Calculated properties

- Hf2Sc2O7 (space group #12): HSE06 average of the 6 shortest interatomic distances from the Sc site 2.164 Å
- Sc2TaNbO8 (space group P2): r2SCAN average of the 6 shortest interatomic distances from the Sc site 2.119 Å
- Sc4CSeS2 (space group #10): r2SCAN average of the 6 shortest interatomic distances from the Sc site 2.591 Å
- thortveitite-type scandium digermanate: r2SCAN average of the 6 shortest interatomic distances from the Sc site 2.128 Å